First-principles data

r2SCAN+U+rVV10 predicts that Ni3(PO4)2·8H2O (C2/m) has a mass per unit volume of 2.99 g/cc and a decomposition energy ΔEd (compound minus competing phases) of -11 meV per atom. Experimentally, it has a density of 2.85 g/cm³ (arupite, calculated from X-ray cell).
vdW-DF-cx gives ZrFeP (Pnma) a V/N of 13.7 Å³ per atom.
r2SCAN+rVV10 gives Ag8Cd4Si4Te7Se8S (P1) a ΔEf of -0.31 eV atom⁻¹.
r2SCAN, against HSE06's band edges predicts that manganese on the silicon site (MnSi) in moissanite-6H (silicon carbide) has a donor level below the CBM of 1.40 eV, a depth of the deepest energy level introduced by manganese of 1.40 eV and an acceptor level above the VBM of 1.96 eV.